Computed values

Compound & Symmetry & Case & Method & Remark & Result \\
\hline
Lu6Al2N & Fm-3m & - & N12 & - & electronic DOS in a window of about ±0.4 eV centered on the Fermi energy 0.741 states/eV per atom \\
LaIr2PdAl4 & R-3m & Ga_Al (13-fold site), on 1 of 16 sublattice sites & PBEsol & - & electronic DOS in a window of about ±0.4 eV centered on the Fermi energy 0.403 states/eV per atom \\
Sr3Al2Si2 & Immm & Sn_Si, x_Sn = 10% & r2SCAN & - & electronic DOS in a window of about ±0.4 eV centered on the Fermi energy 0.287 states/eV per atom \\
MgAl2 & Fddd & Ge_Al (next to 8 Al and 4 Mg), on 1 of 16 sublattice sites & r2SCAN+SOC & - & electronic DOS in a window of about ±0.4 eV centered on the Fermi energy 0.393 states/eV per atom \\
Sc5CSe4 & I4/m & Cl_Se, on 1 of 12 sublattice sites & r2SCAN & - & electronic DOS in a window of about ±0.4 eV centered on the Fermi energy 0.481 states/eV per atom \\
Y6RuIn2 & P31m & Cd_In, on 1 of 6 sublattice sites & BLYP & - & electronic DOS in a window of about ±0.4 eV centered on the Fermi energy 1.284 states/eV per atom \\
BaZn2AlSn & I4mm & - & r2SCAN+SOC & - & electronic DOS in a window of about ±0.4 eV centered on the Fermi energy 0.322 states/eV per atom \\
TiNbO4 & Pmma & Va_O⁰ (next to 3 Ti), 24-site supercell & TASK & - & electronic DOS in a window of about ±0.4 eV centered on the Fermi energy 0.269 states/eV per atom; spin polarization near E_F 94.02 %; net spin magnetisation per cell 4 Bohr magnetons; maximum local spin moment 0.671 Bohr magnetons \\
Mg2Rh3In & Cmmm & Va_In⁰, 54-site supercell & LDA & - & electronic DOS in a window of about ±0.4 eV centered on the Fermi energy 0.664 states/eV per atom \\
Zr3Ti3GaSb2 & P-62m & Bi_Sb, on 1 of 6 sublattice sites & r2SCAN+SOC & - & electronic DOS in a window of about ±0.4 eV centered on the Fermi energy 0.498 states/eV per atom \\
Pd2Sb & Cc & Ge substituting for Sb (9-fold site), 1 in 12 & PBEsol & - & electronic DOS in a window of about ±0.4 eV centered on the Fermi energy 0.310 states/eV per atom \\
HfZrAsP & P-3m1 & Ta_Hf, on 1 of 8 sublattice sites & HSE06 & - & electronic DOS in a window of about ±0.4 eV centered on the Fermi energy 0.218 states/eV per atom \\
La2Ni4AuSb3 & P-4m2 & Hg_Au, on 1 of 4 sublattice sites & PBEsol & - & electronic DOS in a window of about ±0.4 eV centered on the Fermi energy 0.585 states/eV per atom \\
HfZrAg & P4/nmm & Au_Ag, on 1 of 8 sublattice sites & PBEsol & - & electronic DOS in a window of about ±0.4 eV centered on the Fermi energy 0.908 states/eV per atom \\
HfNb4MoN6 & R3 & P_N (site 1 of 2), on 1 of 24 sublattice sites & PBEsol & - & electronic DOS in a window of about ±0.4 eV centered on the Fermi energy 0.241 states/eV per atom \\
CuAl2-type Ta2Ni & I4/mcm & Ru_Ni, on 1 of 8 sublattice sites & HSE06 & - & electronic DOS in a window of about ±0.4 eV centered on the Fermi energy 0.663 states/eV per atom \\
Mg2VO4 & Fd-3m & Sb substituting for Mg, 1 in 8 & HSE06 & - & electronic DOS in a window of about ±0.4 eV centered on the Fermi energy 0.019 states/eV per atom; net spin magnetisation per cell 5 Bohr magnetons; maximum local spin moment 1.552 Bohr magnetons \\
YPt2Ge & Pnma & - & BLYP & - & electronic DOS in a window of about ±0.4 eV centered on the Fermi energy 0.360 states/eV per atom \\
Sn3Si7 & Imm2 & Va_Sn⁰ (site 1 of 3), 30-site supercell & rev-vdW-DF2 & - & electronic DOS in a window of about ±0.4 eV centered on the Fermi energy 0.119 states/eV per atom \\
ZrTaSn2Se8 & P2/m & Va_Se⁰ (next to 2 Sn and 1 Ta), 36-site supercell & rVV10 & - & electronic DOS in a window of about ±0.4 eV centered on the Fermi energy 0.264 states/eV per atom \\
YNi5B2 & Immm & Va_Y⁰, 32-site supercell & HSE12s & - & electronic DOS in a window of about ±0.4 eV centered on the Fermi energy 0.341 states/eV per atom \\
Pd5In & R32 & B_i⁰, 24-site supercell & PBEsol & - & electronic DOS in a window of about ±0.4 eV centered on the Fermi energy 0.652 states/eV per atom \\
AuAl & Pnma & Zn_Al, x_Zn = 6.25% & r2SCAN+SOC & - & electronic DOS in a window of about ±0.4 eV centered on the Fermi energy 0.227 states/eV per atom \\
Sc4Ag2InAl & R-3m & Ag_Sc⁰ (next to 4 Ag, 3 Al, 1 In and 6 Sc), 32-site supercell & r2SCAN & - & electronic DOS in a window of about ±0.4 eV centered on the Fermi energy 0.709 states/eV per atom \\
Ba2ZrMoO6 & I4/mmm & - & r2SCAN & - & electronic DOS in a window of about ±0.4 eV centered on the Fermi energy 0.264 states/eV per atom; spin polarization near E_F 96.40 %; maximum local spin moment 1.209 Bohr magnetons \\
MoCo4Pt & F-43m & - & r2SCAN-L & doubtful & electronic DOS in a window of about ±0.4 eV centered on the Fermi energy 1.308 states/eV per atom; spin polarization near E_F -50.53 %; maximum local spin moment 1.564 Bohr magnetons \\
YAg7Al5 & C2 & Si_Al (next to 6 Ag and 4 Al), on 1 of 10 sublattice sites & AM05 & - & electronic DOS in a window of about ±0.4 eV centered on the Fermi energy 0.295 states/eV per atom \\
Zr2Si & I4/mcm & Na substituting for Si, 25% Na & HSE06 & - & electronic DOS in a window of about ±0.4 eV centered on the Fermi energy 0.441 states/eV per atom \\
D019 TiAl3 & - & He_i⁰, 48-site supercell & r2SCAN & - & electronic DOS in a window of about ±0.4 eV centered on the Fermi energy 0.491 states/eV per atom \\
TiNbCSn & P-3m1 & Nb_Ti⁰, 32-site supercell & r2SCAN & - & electronic DOS in a window of about ±0.4 eV centered on the Fermi energy 0.506 states/eV per atom \\
CrRh8 & I4/mmm & Cr_Rh⁰ (next to 2 Cr and 10 Rh), 27-site supercell & PBEsol & - & electronic DOS in a window of about ±0.4 eV centered on the Fermi energy 1.075 states/eV per atom; net spin magnetisation per cell 0.053 Bohr magnetons; maximum local spin moment 0.061 Bohr magnetons \\
SrIrZnSn & R3m & Pb_Sn, on 1 of 8 sublattice sites & r2SCAN+rVV10 & - & electronic DOS in a window of about ±0.4 eV centered on the Fermi energy 0.415 states/eV per atom \\